Calculated properties

Ni3Sc2Si [P6_3/mmc] | r²SCAN | width of the energy window where the principal components of Re ε differ in sign: 0.00 eV | chroma in the L*a*b* color space: 2 | L*: 79 | a* (+ red, − green): -2 | colour coordinate b*: 1 | smallest principal value of ħω_p: 2.45 eV
ThBaAsTe [R3m] | r2SCAN+rVV10 | width of the energy window where the principal components of Re ε differ in sign: 0.00 eV | chroma in the L*a*b* color space: 10 | L*: 59 | a* (+ red, − green): -9 | colour coordinate b*: -3 | smallest principal value of ħω_p: 2.94 eV
BaCu [P63/mmc] | r²SCAN | width of the energy window where the principal components of Re ε differ in sign: 0.00 eV | chroma in the L*a*b* color space: 17 | L*: 79 | a* (+ red, − green): 5 | colour coordinate b*: 16 | smallest principal value of ħω_p: 2.72 eV
MgPd2Sn [P4/mmm] | r²SCAN | width of the energy window where the principal components of Re ε differ in sign: 0.00 eV | chroma in the L*a*b* color space: 26 | L*: 76 | a* (+ red, − green): 19 | colour coordinate b*: 18 | smallest principal value of ħω_p: 6.41 eV
1T-zirconium ditelluride [P-3m1] | r2SCAN+rVV10 | width of the energy window where the principal components of Re ε differ in sign: 0.01 eV | chroma in the L*a*b* color space: 20 | L*: 66 | a* (+ red, − green): 12 | colour coordinate b*: 16 | smallest principal value of ħω_p: 1.09 eV
2H-silver nickelate [P6_3/mmc] | r²SCAN | width of the energy window where the principal components of Re ε differ in sign: 0.23 eV | chroma in the L*a*b* color space: 7 | L*: 62 | a* (+ red, − green): 0.00 | colour coordinate b*: -7 | smallest principal value of ħω_p: 2.05 eV
Cu2CaP2 [I4/mmm] | r²SCAN | width of the energy window where the principal components of Re ε differ in sign: 0.05 eV | chroma in the L*a*b* color space: 4 | L*: 73 | a* (+ red, − green): -2 | colour coordinate b*: 3 | smallest principal value of ħω_p: 2.85 eV
Ag2BaAs2 [I4/mmm] | r²SCAN | width of the energy window where the principal components of Re ε differ in sign: 0.00 eV | chroma in the L*a*b* color space: 6 | L*: 72 | a* (+ red, − green): 0.00 | colour coordinate b*: 6 | smallest principal value of ħω_p: 2.27 eV
InCaSrN [Pmmn] | r2SCAN+rVV10 | width of the energy window where the principal components of Re ε differ in sign: 1.10 eV | chroma in the L*a*b* color space: 4 | L*: 70 | a* (+ red, − green): 4 | colour coordinate b*: -2 | smallest principal value of ħω_p: 0.51 eV
Al3ZnPt2 [Pn-3m] | r2SCAN+rVV10 | width of the energy window where the principal components of Re ε differ in sign: 0.00 eV | smallest principal value of ħω_p: 6.96 eV
AlLi2Ge [Fm-3m] | r²SCAN | width of the energy window where the principal components of Re ε differ in sign: 0.00 eV | chroma in the L*a*b* color space: 2 | L*: 91 | a* (+ red, − green): -2 | colour coordinate b*: 1 | smallest principal value of ħω_p: 7.43 eV
GaZn3Mg2 [P6_3/mmc] | r²SCAN | width of the energy window where the principal components of Re ε differ in sign: 0.00 eV | chroma in the L*a*b* color space: 2 | L*: 91 | a* (+ red, − green): 1 | colour coordinate b*: -1 | smallest principal value of ħω_p: 5.82 eV
TaHfB4 [Immm] | r²SCAN | width of the energy window where the principal components of Re ε differ in sign: 0.00 eV | chroma in the L*a*b* color space: 12 | L*: 79 | a* (+ red, − green): 1 | colour coordinate b*: 12 | smallest principal value of ħω_p: 6.82 eV
InZrPd2 [Fm-3m] | r²SCAN | width of the energy window where the principal components of Re ε differ in sign: 0.00 eV | chroma in the L*a*b* color space: 6 | L*: 69 | a* (+ red, − green): -4 | colour coordinate b*: 4 | smallest principal value of ħω_p: 4.37 eV
Pb2Cd2Ba [I4/mmm] | r²SCAN | width of the energy window where the principal components of Re ε differ in sign: 0.00 eV | chroma in the L*a*b* color space: 2 | L*: 79 | a* (+ red, − green): -2 | colour coordinate b*: 2 | smallest principal value of ħω_p: 3.40 eV
In9HgNi2 [P6/mmm] | r²SCAN | width of the energy window where the principal components of Re ε differ in sign: 0.12 eV | chroma in the L*a*b* color space: 2 | L*: 86 | a* (+ red, − green): 2 | colour coordinate b*: -1 | smallest principal value of ħω_p: 2.89 eV